Simulation summary

[r2SCAN meta-GGA] monteponite (CdO), -1% biaxial strain in the (110) plane (remark: doubtful: the gap is so narrow that the bands may be crossed or inverted): calculated band gap = 0.08 eV; vs lab value: unstrained CdO (Fm-3m): optical gap = 2.1 eV (mostly optical data, may exceed electronic gap)
[DFT (PBEsol)] Sn2BO3Br (P321, No. 150), on the lattice of Pb2BO3Br: shear modulus (Hill average) = 13.35 GPa, Young's modulus (Hill average) = 34.35 GPa, elastic constant C11 = 66.16 GPa, elastic constant C12 = 35.40 GPa, elastic constant C13 = 8.55 GPa
[PET-OMat-S (machine-learned potential)] Zr8Ir5RhNi2 intermetallic (Cm, No. 8): lowest optical phonon at the zone centre (negative if imaginary) = 55.02 cm⁻¹
[HSE06 hybrid DFT] Mg5Y intermetallic (P4/mmm, No. 123) (remark: doubtful: it includes the strain energy of another functional's geometry): energy of formation = -0.05 eV/atom